MnPdRuO6 (space group C2/c) | HSE06 | calculated smallest direct gap: 1.66 eV
ordered Sr0.5Ca0.5SiP2 (space group I-4) | HSE06 | calculated smallest direct gap: 2.15 eV | calculated electronic band gap E_g with SOC included: 2.03 eV
C20H30N2O6P2 (space group P-1) | HSE06 | calculated smallest direct gap: 4.46 eV | calculated electronic band gap E_g with SOC included: 4.41 eV
Pt3V2Se8 (space group Pbam) | HSE06 | calculated smallest direct gap: 0.85 eV | calculated electronic band gap E_g with SOC included: 0.81 eV | calculated min. direct gap (incl. SOC): 0.84 eV
RuSbAs (space group Pmn2_1) | HSE06 | calculated smallest direct gap: 1.18 eV | calculated electronic band gap E_g with SOC included: 0.72 eV | calculated min. direct gap (incl. SOC): 1.17 eV
α-YPS | HSE06 | calculated smallest direct gap: 6.68 eV | calculated electronic band gap E_g with SOC included: 6.54 eV
Zn2Cr2O7 (space group Cm) | r²SCAN+U | calculated smallest direct gap: 0.94 eV
Fr2LiPmI6 (space group Fm-3m) | HSE06 (remark: 4f levels left out) | calculated smallest direct gap: 3.91 eV | calculated electronic band gap E_g with SOC included: 3.67 eV | calculated min. direct gap (incl. SOC): 3.67 eV
NaCuMg2F8 (space group Cmmm) | HSE06 | calculated smallest direct gap: 3.43 eV
C20H20N2O8 (space group P-1) | HSE06 | calculated smallest direct gap: 4.66 eV | calculated electronic band gap E_g with SOC included: 4.57 eV
Ba2HI2Cl (space group P-4m2) | HSE06 | calculated smallest direct gap: 3.94 eV | calculated electronic band gap E_g with SOC included: 3.86 eV | calculated min. direct gap (incl. SOC): 3.86 eV
TiSeO3F2 (space group P2_1/c) | HSE06 | calculated smallest direct gap: 4.46 eV | calculated electronic band gap E_g with SOC included: 4.43 eV